First-principles data

r2SCAN+rVV10 gives chloromagnesite (magnesium chloride) a mean Bader charge (Mg) of 1.74 e and a mean Bader charge (Cl) of -0.87 e.
r2SCAN+rVV10 gives C14H12N4O2S (P-1) a mean Bader charge (C) of 0.26 e, a mean Bader charge (H) of 0.16 e, a mean Bader charge (O) of -1.23 e, a mean Bader charge (N) of -0.85 e and a mean Bader charge (S) of 0.26 e.
DFT-r2SCAN predicts that MnAu14Al (P4/mmm) has a mean Bader charge (Mn) of 1.10 e, a mean Bader charge (Au) of -0.20 e and a mean Bader charge (Al) of 1.75 e.
DFT-r2SCAN gives ScTi2N2 (Immm) a mean Bader charge (Sc) of 1.55 e, a mean Bader charge (Ti) of 1.20 e and a mean Bader charge (N) of -1.97 e.
DFT-r2SCAN gives Ca3Ni7Pd2 (R-3m) a mean Bader charge (Ca) of 1.31 e, a mean Bader charge (Ni) of -0.40 e and a mean Bader charge (Pd) of -0.56 e.
r2SCAN+rVV10 gives CuGa6Sb7Te8Cl24 (P-1) a mean Bader charge (Cu) of 0.65 e, a mean Bader charge (Ga) of 1.64 e, a mean Bader charge (Sb) of 0.79 e, a mean Bader charge (Te) of -0.20 e and a mean Bader charge (Cl) of -0.60 e.
r2SCAN+rVV10 predicts that Y6Sb3As2Se (C2/m) has a mean Bader charge (Y) of 1.76 e, a mean Bader charge (Sb) of -1.76 e, a mean Bader charge (As) of -1.90 e and a mean Bader charge (Se) of -1.51 e.
DFT-r2SCAN predicts that TbPd2Ge (Pnma) has a mean Bader charge (Tb) of 1.65 e, a mean Bader charge (Pd) of -0.75 e and a mean Bader charge (Ge) of -0.16 e.
DFT-r2SCAN predicts that Na2RuO4 (P21/c) has a mean Bader charge (Na) of 0.89 e, a mean Bader charge (Ru) of 2.19 e and a mean Bader charge (O) of -0.99 e.
DFT-r2SCAN predicts that Hf4TiRu5 (P4/mmm) has a mean Bader charge (Hf) of 1.57 e, a mean Bader charge (Ti) of 1.46 e and a mean Bader charge (Ru) of -1.55 e.
DFT-r2SCAN predicts that CeRu4Sn6 (I-42m) has a mean Bader charge (Ce) of 1.51 e, a mean Bader charge (Ru) of -0.80 e and a mean Bader charge (Sn) of 0.28 e.
r2SCAN+rVV10 predicts that BiIn3Br6 (P21/c) has a mean Bader charge (Bi) of 1.50 e, a mean Bader charge (In) of 0.75 e and a mean Bader charge (Br) of -0.63 e.